Formula	Symmetry	experiment	Theory	Remark	Formation energy [eV/atom]
tetragonal Al1 Ga2 N5 Sc2	I4mm, #107	-	DFT-PBE	-	-0.95
Ti2CS MAX phase	-	-	r2SCAN+rVV10	doubtful: it includes the strain energy of another functional's geometry	-1.50
A15 V3Sb	-	-	DFT-PBE	-	-0.21
orthorhombic Bi2 Co2 Ga2 O9	Pbam, #55	-	PBE+U	-	-1.73
monoclinic Hf1 N2 Zr1	C2, #5	-	DFT-PBEsol	-	-1.98
tetragonal Fe1 O6 Sn2 Tl1	P4mm, #99	-	PBE+U	-	-1.51
tetragonal Al6 Mo1 Ti1	P4/mmm, #123	-	DFT-PBEsol	-	-0.36
orthorhombic Au4 K1 V6	Fddd, #70	-	DFT-PBE	-	0.24
Mo2CSi	R-3m	-	vdW-DF-cx	doubtful: it includes the strain energy of another functional's geometry	-0.14
orthorhombic Au1 Pd2 Pt1 Zn4	Pmmm, #47	-	PET-OMat-S (machine-learned potential)	-	-0.48
rhombohedral Au1 In1	R-3m, #166	Au1 In1 (phase not stated): formation enthalpy = -10.8 kcal/mol (298.15 K)	PBE+D3(BJ)	doubtful: it includes the strain energy of another functional's geometry	-0.10
orthorhombic tungsten(IV) sulfide	Pnma, #62	WS2 (P63/mmc): formation enthalpy = -62 kcal/mol (298 K)	MACE-MPA-0 (machine-learned potential)	-	-0.34
MnCoNi6	P4/mmm	-	SevenNet-0 (machine-learned potential)	-	0.01
rhombohedral Br1 Hg2 P1	R3m, #160	-	DFT-PBEsol	-	-0.14
tetragonal Pb1 Pt2 S2 Te1	P-4m2, #115	-	DFT-PBE	-	-0.26
orthorhombic Hf1 Si2 Ti1	Cmmm, #65	-	DFT-PBEsol	doubtful: it includes the strain energy of another functional's geometry	-0.56
monoclinic Ca3 Cd1 Cu2 O6	P2/m, #10	-	SevenNet-0 (machine-learned potential)	-	-1.77
orthorhombic Ga1 In1 Se1 Te1	Ima2, #46	-	SevenNet-l3i5 (machine-learned potential)	-	-0.40
PdNiSi2	Pmn21	-	DFT-PBE	doubtful: it includes the strain energy of another functional's geometry	-0.45
rhombohedral Ca3 Ga7 Ni2	R-3m, #166	-	DFT-PBE	-	-0.43
rhombohedral Ge1 Mg2 O6 Ti1	R3, #146	-	DFT (LDA)	-	-2.88
NbTi3Si4	Pm	-	PET-OMAD-S (machine-learned potential)	-	-0.82
cubic Gd3 In1 N1	Pm-3m, #221	-	DFT-PBE	-	-0.96
Mn4Ni3Pd	Im-3m	-	WC	doubtful: it includes the strain energy of another functional's geometry	0.02